Computed values

V0.5Zr0.5N (Fm-3m), random alloy; r²SCAN; formation energy -1.56 eV per atom
Fe0.25Zn0.75V2O4 (I4_1/a, No. 88), random alloy; r2SCAN+U; formation energy -2.32 eV per atom
L10 platinum manganese; r²SCAN; formation energy -0.76 eV per atom
orthorhombic distrontium silicate; r²SCAN; formation energy -3.29 eV per atom; vs experimental value: formation enthalpy -2305 kJ/mol (orthorhombic, 298 K)
Co0.5Mn0.5B (Pnma, No. 62), random alloy; r²SCAN; formation energy -0.33 eV per atom
In2TiO5 (indium titanate) (Pnma, No. 62); r²SCAN; formation energy -2.40 eV per atom
GdV0.25Ga0.75O3 (Pnma), random alloy; r2SCAN+U; formation energy -3.08 eV per atom
Sm2ErYP4 (P2/m); r²SCAN; formation energy -1.85 eV per atom
SrAs2O4 (C2/m, No. 12); r2SCAN+rVV10; formation energy -1.95 eV per atom
Fe0.5Rh1.5MnAl (Fm-3m), random alloy; r²SCAN; formation energy -0.63 eV per atom
W2O3I4 (P2/m, No. 10); r2SCAN+U+rVV10; formation energy -1.03 eV per atom
C3H5AgOS2 (P2_1/c, No. 14); r2SCAN+rVV10; formation energy -0.20 eV per atom
Dy2CuB8O16 (P2_1/c, No. 14); r²SCAN; formation energy -2.75 eV per atom
Hf0.238Pt0.762Se2 (P-3m1, No. 164), random alloy; r2SCAN+rVV10; formation energy -0.67 eV per atom
Hf0.25V0.75B2 (P6/mmm, No. 191), random alloy; r²SCAN; formation energy -0.78 eV per atom
Ca5(BO3)3F (Cm, No. 8); r²SCAN; formation energy -3.23 eV per atom
Ir2O5 (C2/c, No. 15); r²SCAN; formation energy -0.75 eV per atom
Sc0.35In0.65TaO4 (P2/c, No. 13), random alloy; r²SCAN; formation energy -2.93 eV per atom
Ca0.756Pb0.244Se (Fm-3m, No. 225), random alloy; r2SCAN+rVV10; formation energy -1.92 eV per atom
4H-aluminium nitride; r²SCAN; formation energy -1.62 eV per atom; vs experimental value: AlN (hexagonal, P63mc): formation enthalpy -318 kJ/mol (298.15 K)
Zn0.125Mg0.875GeAs2 (I-42d), random alloy; r²SCAN; formation energy -0.34 eV per atom
Sn0.057Zn0.943Se (F-43m, No. 216), random alloy; r²SCAN; formation energy -0.79 eV per atom
Zr3Si0.5As0.5 (P4_2/n, No. 86), random alloy; r²SCAN; formation energy -0.72 eV per atom
PuTeCl (P2_1/m, No. 11); r2SCAN+rVV10; formation energy -1.86 eV per atom
Hg0.75Mn0.25Se (F-43m), random alloy; r2SCAN+rVV10; formation energy -0.39 eV per atom
Fe2PdBr6Cl2 (P-3, No. 147); r2SCAN+U+rVV10; formation energy -0.60 eV per atom
TiPtSi (Pnma, No. 62); r²SCAN; formation energy -1.07 eV per atom
Si2.625Fe0.375N4 (P63/m), random alloy; r²SCAN; formation energy -1.03 eV per atom
Sn0.75Pb0.25O (P4/nmm, No. 129), random alloy; r2SCAN+rVV10; formation energy -1.40 eV per atom
Ag2Zn0.5Fe0.5SiS4 (Pc, No. 7), random alloy; r²SCAN; formation energy -0.56 eV per atom
Li2SeI6 (R-3, No. 148); r2SCAN+rVV10; formation energy -0.59 eV per atom
Ti3.667V1.333Se4 (I4/m), random alloy; r²SCAN; formation energy -1.08 eV per atom